Computed values

1. Tl3ScP2O8 (No. 164): DFT (r2SCAN) number of electrons in occupied 3p states per P atom 1.0, centre of gravity of the occupied P 3p states with respect to the top of the valence band -4.97 eV, number of electrons in occupied 2p states per O atom 5.0, centre of gravity of the occupied O 2p states with respect to the top of the valence band -2.45 eV
2. Ti2Fe2RhIrGa2 (P-4m2): DFT (r2SCAN) ΔH_f -0.60 eV per atom
3. Na2MnCl6 (R-3): r²SCAN+U+rVV10 ⟨V_Bader⟩(Na) 9.6 Å^3, ⟨V_Bader⟩(Mn) 8.4 Å^3, ⟨V_Bader⟩(Cl) 29.4 Å^3
4. Ag5PdF8 (I-4): DFT (r2SCAN) theoretical energy gap 0.16 eV